DFT results

orthorhombic CsO [Immm, no. 71], [001] axis strained uniaxially by +3% by DFT-PBEsol -> largest Cs–ligand distance in the first coordination shell 3.121 angstrom, mean transverse normal strain -0.676 %
trigonal ordered Ga₀.₅Al₀.₅P [P3m1, no. 156], under an applied pressure of 10 GPa by DFT (LDA) -> (V − V0)/V0 -8.780 %
monoclinic Pb₃Zr₂TiO₉ [Pm, no. 6], (001) biaxial strain, ε = -1% by HSEsol -> theoretical VBM–CBM gap 3.82 eV
NiAs-type AlP, (0001) biaxial strain, ε = -0.5% by GFN1-xTB (tight binding) (remark: without LO-TO splitting) -> highest optical phonon frequency at Γ 271 1/cm